- trigonal CoPtNi (P3m1, No. 156): WC magnetization M 0.89 μB per atom
- tetragonal Co2GeSi (P4/mmm, No. 123): DFT-PBE magnetization M 0.35 μB per atom
- FeCoNi2 (Pmm2): optB86b-vdW magnetization M 1.38 μB per atom
- hexagonal SmCo2Al3 (P6/mmm, No. 191), biaxially strained by +1.5% in the (0001) plane, cell otherwise fixed: DFT (r2SCAN) magnetization M 1.16 μB per atom
- orthorhombic Mn2CoNi (Pmmm, No. 47): DFT (r2SCAN) magnetization M 0.33 μB per atom
- monoclinic MnFe3 (C2/m, No. 12), +2% isotropic strain within the (001) plane: DFT-PBE (remark: doubtful) magnetization M 0.86 μB per atom
- VO2 (I4/mmm), spins ferromagnetic: hybrid DFT (HSE06) magnetization M 0.33 μB per atom
- MnP-type FeP, +2% isotropic strain within the (001) plane: rev-vdW-DF2 (remark: not the ground state) magnetization M 0.20 μB per atom
- orthorhombic TaVO4 (Cmmm, No. 65), at the lattice parameters of TaWO4: DFT-PBEsol magnetization M 0.28 μB per atom
- Fe3O2F4 (Pmn21): RPBE (remark: not the ground state) magnetization M 1.56 μB per atom
- tetragonal MnAu2 (I4/mmm, No. 139), -1.5% isotropic strain within the (001) plane: revPBE magnetization M 1.34 μB per atom [expt.: unstrained MnAu2 (I4/mmm): saturation moment per atom = 1.16 μB (in a saturating field, field-induced ferromagnetic state, above 20 kOe)]
- tetragonal TiVO4 (I-4m2, No. 119), -3% isotropic strain within the (110) plane: DFT-PBE magnetization M 0.16 μB per atom